OH-terminated α-quartz SiO₂(0001) (9.7 geminal silanols/nm²), etch step (*O)SiF3 + H2O(g) → *OH + SiF3(OH)(g) (H2O breaking the last Si-O back bond; once the site has reacted with 1 HF), in-plane supercell area: 1.44 nm2 | rev-vdW-DF2//r2SCAN+rVV10 (remark: r2SCAN+rVV10 missed its lab check on barriers) | activation barrier (from the adsorbed state): 1.24 eV | transition-state energy (relative to the separated reactants): 0.86 eV | reverse barrier (from the adsorbed products): 1.31 eV | overall barrier (largest rise from any state to a later one, desorption included): 1.24 eV